Computed values

At the r²SCAN with the coupling to phonons level, Zr4BN3 [Pm-3m] shows a γ (r2SCAN, with SOC correction if any) of 8.87 mJ/(mol K²). At the Eliashberg theory (on r²SCAN's linear response, with PBEsol's spin-orbit correction) level, Th4CN3 [I4/mmm, No. 139] shows a γ (r2SCAN, with SOC correction if any) of 14.90 mJ/(mol K²), a superconducting transition temperature from anisotropic Eliashberg theory in r2SCAN, including any correction for spin-orbit coupling of 10.1 K, an electron-phonon interaction constant λ of 0.80, an isotropic Eliashberg T_c of 10.0 K, a relative spread of the superconducting gap over the Fermi surface (r2SCAN, with any SOC correction) of 29 % and a London magnetic penetration depth of the defect-free crystal (r2SCAN plus any SOC correction) of 47 nm. According to r²SCAN with the coupling to phonons, Al3CuSc2 [R-3m, No. 166] has a γ (r2SCAN, with SOC correction if any) of 11.86 mJ/(mol K²). At the r²SCAN with the coupling to phonons level, RhCaSr2 [Pnma, No. 62] (spin-orbit: if heavy) shows a γ (r2SCAN, with SOC correction if any) of 5.28 mJ/(mol K²). At the Eliashberg theory (on r²SCAN's linear response, with PBEsol's spin-orbit correction) level, Sc5Sb4Se [Immm, No. 71] shows a γ (r2SCAN, with SOC correction if any) of 7.78 mJ/(mol K²), a superconducting transition temperature from anisotropic Eliashberg theory in r2SCAN, including any correction for spin-orbit coupling of 0.0 K, an electron-phonon interaction constant λ of 0.19, a T_c from the isotropic Eliashberg equations using r2SCAN with any SOC correction applied of 0.0 K, a λ × mean-squared phonon energy from r2SCAN (SOC correction included, if any) of 83 meV² and a logarithmically averaged phonon energy ħω_log of 18.2 meV. According to Eliashberg theory (on r²SCAN's linear response, with PBEsol's spin-orbit correction), Sc4GeTe3 [Cmmm, No. 65] has a γ (r2SCAN, with SOC correction if any) of 12.19 mJ/(mol K²), a superconducting transition temperature from anisotropic Eliashberg theory in r2SCAN, including any correction for spin-orbit coupling of 0.0 K, an electron-phonon mass enhancement parameter λ at the r2SCAN level, after any spin-orbit coupling correction of 0.27, a T_c from the isotropic Eliashberg equations using r2SCAN with any SOC correction applied of 0.0 K, a twice the first moment of the Eliashberg function α²F(ω) of 105.9 meV² and a r2SCAN logarithmically averaged phonon energy ħω_log, with the spin-orbit coupling correction if any of 16.7 meV. At the r²SCAN with the coupling to phonons level, AgCu7 [Pmmm, No. 47] shows a γ (r2SCAN, with SOC correction if any) of 6.06 mJ/(mol K²). According to Eliashberg theory (on r²SCAN's linear response, with PBEsol's spin-orbit correction), RuTaAs [Pnma, No. 62] has a γ (r2SCAN, with SOC correction if any) of 2.02 mJ/(mol K²), a superconducting transition temperature from anisotropic Eliashberg theory in r2SCAN, including any correction for spin-orbit coupling of 0.0 K, an electron-phonon mass enhancement parameter λ at the r2SCAN level, after any spin-orbit coupling correction of 0.28, a T_c from the isotropic Eliashberg equations using r2SCAN with any SOC correction applied of 0.0 K, a twice the first moment of the Eliashberg function α²F(ω) of 87.4 meV² and a r2SCAN logarithmically averaged phonon energy ħω_log, with the spin-orbit coupling correction if any of 14.0 meV. At the r²SCAN with the coupling to phonons level, Ru2LiSi [Fm-3m, No. 225] shows a γ (r2SCAN, with SOC correction if any) of 14.74 mJ/(mol K²). According to r²SCAN with the coupling to phonons, Ti6AlGe [P-6m2] has a γ (r2SCAN, with SOC correction if any) of 17.80 mJ/(mol K²). At the Eliashberg theory (on r²SCAN's linear response, with PBEsol's spin-orbit correction) level, FeB-type HfB [Pnma, No. 62] shows a γ (r2SCAN, with SOC correction if any) of 2.38 mJ/(mol K²), a superconducting transition temperature from anisotropic Eliashberg theory in r2SCAN, including any correction for spin-orbit coupling of 0.1 K, an electron-phonon interaction constant λ of 0.35, a T_c from the isotropic Eliashberg equations using r2SCAN with any SOC correction applied of 0.1 K, a London magnetic penetration depth of the defect-free crystal (r2SCAN plus any SOC correction) of 48 nm and a ξ_0 (clean limit, r2SCAN + any SOC correction) of 4597 nm. At the Eliashberg theory (on r²SCAN's linear response, with PBEsol's spin-orbit correction) level, TaGa2 [Cmcm] shows a γ (r2SCAN, with SOC correction if any) of 3.05 mJ/(mol K²), a superconducting transition temperature from anisotropic Eliashberg theory in r2SCAN, including any correction for spin-orbit coupling of 0.4 K, an electron-phonon interaction constant λ of 0.39, an isotropic Eliashberg T_c of 0.2 K, a London magnetic penetration depth of the defect-free crystal (r2SCAN plus any SOC correction) of 52 nm and a ξ_0 (clean limit, r2SCAN + any SOC correction) of 2958 nm. At the Eliashberg theory (on r²SCAN's linear response, with PBEsol's spin-orbit correction) level, Pd4SrSb2 [P42/mnm, No. 136] shows a γ (r2SCAN, with SOC correction if any) of 9.96 mJ/(mol K²), a superconducting transition temperature from anisotropic Eliashberg theory in r2SCAN, including any correction for spin-orbit coupling of 0.1 K, an electron-phonon interaction constant λ of 0.36, an isotropic Eliashberg T_c of 0.0 K, a λ × mean-squared phonon energy from r2SCAN (SOC correction included, if any) of 54 meV² and a r2SCAN logarithmically averaged phonon energy ħω_log, with the spin-orbit coupling correction if any of 10.3 meV. At the Eliashberg theory (on r²SCAN's linear response, with PBEsol's spin-orbit correction) level, ThTaC2 [Pnma] shows a γ (r2SCAN, with SOC correction if any) of 4.58 mJ/(mol K²), a superconducting transition temperature from anisotropic Eliashberg theory in r2SCAN, including any correction for spin-orbit coupling of 2.0 K, an electron-phonon interaction constant λ of 0.50, an isotropic Eliashberg T_c of 2.0 K, a London magnetic penetration depth of the defect-free crystal (r2SCAN plus any SOC correction) of 88 nm and a ξ_0 (clean limit, r2SCAN + any SOC correction) of 168 nm. At the Eliashberg theory (on r²SCAN's linear response, with PBEsol's spin-orbit correction) level, Bi2Y2O [C2/m, No. 12] shows a γ (r2SCAN, with SOC correction if any) of 3.40 mJ/(mol K²), a superconducting transition temperature from anisotropic Eliashberg theory in r2SCAN, including any correction for spin-orbit coupling of 0.0 K, an electron-phonon interaction constant λ of 0.31, a T_c from the isotropic Eliashberg equations using r2SCAN with any SOC correction applied of 0.0 K, a λ × mean-squared phonon energy from r2SCAN (SOC correction included, if any) of 78 meV² and a r2SCAN logarithmically averaged phonon energy ħω_log, with the spin-orbit coupling correction if any of 9.9 meV. According to Eliashberg theory (on r²SCAN's linear response, with PBEsol's spin-orbit correction), WNbTa3 [C2/m, No. 12] has a γ (r2SCAN, with SOC correction if any) of 22.82 mJ/(mol K²), a superconducting transition temperature from anisotropic Eliashberg theory in r2SCAN, including any correction for spin-orbit coupling of 5.4 K, an electron-phonon interaction constant λ of 0.77, an isotropic Eliashberg T_c of 5.2 K, a relative spread of the superconducting gap over the Fermi surface (r2SCAN, with any SOC correction) of 26 % and a London magnetic penetration depth of the defect-free crystal (r2SCAN plus any SOC correction) of 46 nm. At the Eliashberg theory (on r²SCAN's linear response, with PBEsol's spin-orbit correction) level, HfSc2N3 [P-3m1, No. 164] shows a γ (r2SCAN, with SOC correction if any) of 3.32 mJ/(mol K²), a superconducting transition temperature from anisotropic Eliashberg theory in r2SCAN, including any correction for spin-orbit coupling of 0.3 K, an electron-phonon interaction constant λ of 0.35, a T_c from the isotropic Eliashberg equations using r2SCAN with any SOC correction applied of 0.3 K, a London magnetic penetration depth of the defect-free crystal (r2SCAN plus any SOC correction) of 43 nm and a ξ_0 (clean limit, r2SCAN + any SOC correction) of 3440 nm. According to Eliashberg theory (on r²SCAN's linear response, with PBEsol's spin-orbit correction), Hg3Ca [P63/mmc, No. 194] has a γ (r2SCAN, with SOC correction if any) of 6.68 mJ/(mol K²), a superconducting transition temperature from anisotropic Eliashberg theory in r2SCAN, including any correction for spin-orbit coupling of 1.9 K, an electron-phonon mass enhancement parameter λ at the r2SCAN level, after any spin-orbit coupling correction of 0.77, a T_c from the isotropic Eliashberg equations using r2SCAN with any SOC correction applied of 1.8 K, a London magnetic penetration depth of the defect-free crystal (r2SCAN plus any SOC correction) of 52 nm and a ξ_0 (clean limit, r2SCAN + any SOC correction) of 317 nm. At the r²SCAN with the coupling to phonons level, NiMg3Si3 [C2/m, No. 12] shows a γ (r2SCAN, with SOC correction if any) of 6.65 mJ/(mol K²). At the r²SCAN with the coupling to phonons level, Cu2Y3 [P4/mbm, No. 127] (spin-orbit: if heavy) shows a γ (r2SCAN, with SOC correction if any) of 17.13 mJ/(mol K²). At the Eliashberg theory (on r²SCAN's linear response, with PBEsol's spin-orbit correction) level, Ru2TaSc [Fm-3m, No. 225] shows a γ (r2SCAN, with SOC correction if any) of 0.90 mJ/(mol K²), a superconducting transition temperature from anisotropic Eliashberg theory in r2SCAN, including any correction for spin-orbit coupling of 0.0 K, an electron-phonon mass enhancement parameter λ at the r2SCAN level, after any spin-orbit coupling correction of 0.06, a T_c from the isotropic Eliashberg equations using r2SCAN with any SOC correction applied of 0.0 K, a twice the first moment of the Eliashberg function α²F(ω) of 30.8 meV² and a r2SCAN logarithmically averaged phonon energy ħω_log, with the spin-orbit coupling correction if any of 21.1 meV. At the Eliashberg theory (on r²SCAN's linear response, with PBEsol's spin-orbit correction) level, RuRe3Y2 [P63/mmc, No. 194] shows a γ (r2SCAN, with SOC correction if any) of 19.55 mJ/(mol K²), a superconducting transition temperature from anisotropic Eliashberg theory in r2SCAN, including any correction for spin-orbit coupling of 4.9 K, an electron-phonon mass enhancement parameter λ at the r2SCAN level, after any spin-orbit coupling correction of 0.73, a T_c from the isotropic Eliashberg equations using r2SCAN with any SOC correction applied of 4.6 K, a relative spread of the superconducting gap over the Fermi surface (r2SCAN, with any SOC correction) of 32 % and a London magnetic penetration depth of the defect-free crystal (r2SCAN plus any SOC correction) of 73 nm. At the Eliashberg theory (on r²SCAN's linear response, with PBEsol's spin-orbit correction) level, Ta4C3 [C2/m] shows a γ (r2SCAN, with SOC correction if any) of 8.68 mJ/(mol K²), a superconducting transition temperature from anisotropic Eliashberg theory in r2SCAN, including any correction for spin-orbit coupling of 1.6 K, an electron-phonon interaction constant λ of 0.48, an isotropic Eliashberg T_c of 1.4 K, a London magnetic penetration depth of the defect-free crystal (r2SCAN plus any SOC correction) of 58 nm and a clean-limit coherence length of 319 nm. According to r²SCAN with the coupling to phonons, Ti2SiC [P63/mmc, No. 194] has a γ (r2SCAN, with SOC correction if any) of 4.97 mJ/(mol K²).